GGA-PBEsol predicts that Cl5 Cr1 Li2 O1 in Cm has a Debye temperature from elastic constants of 206.2 K. GGA-PBEsol predicts that Ge1 Li1 P1 in P3m1 has a Debye temperature from elastic constants of 348.7 K. PET-OMat-S (machine-learned potential) predicts that Al2 In3 P4 Sb1 in Imm2 has a Debye temperature from elastic constants of 308.3 K. PET-MAD-S 1.6 (machine-learned potential) gives Al3In2As5 in Imm2 a Debye temperature from elastic constants of 306.7 K. GGA-PBEsol predicts that CaInCrF6 in P312 has a Debye temperature from elastic constants of 221.6 K. GGA-PBEsol gives Cd1 Hg1 Mg5 S7 in R3m a Debye temperature from elastic constants of 267.7 K. HSE gives Al9 Mo2 Ti1 in Fmmm a Debye temperature from elastic constants of 646.6 K. GGA-PBEsol predicts that SbGa3NAs3 in Pm has a Debye temperature from elastic constants of 256.1 K.